Computed values

When a Zn atom (bonded to 4 O; 2.42 Å from the defect) at interstitial H (charge +1; as a hydroxyl; nearest metals Zn at 2.4 Å, Zn at 2.4 Å, Zn at 2.6 Å, Ga at 2.7 Å and Zn at 2.7 Å) in a-Ga-Zn-O (cation ratio Ga:Zn = 1:1) is calculated with HSE06 on r²SCAN geometries (remark: such values missed their lab check; a learned potential made the glass; includes a lasting rearrangement of the glass), the quadrupole coupling C_Q of ⁶⁷Zn is 15.7 MHz. When an O atom (bonded to 3 In; 1.90 Å from the defect) at interstitial H (charge +1; as a hydroxyl; nearest metals Ga at 2.4 Å, In at 2.5 Å, In at 2.8 Å, In at 2.9 Å and In at 3.0 Å) in amorphous 3:2:1 indium-gallium-zinc oxide is calculated with LAK on r²SCAN geometries (remark: such values missed their lab check; a learned potential made the glass), the quadrupole coupling C_Q of ¹⁷O is 3.31 MHz.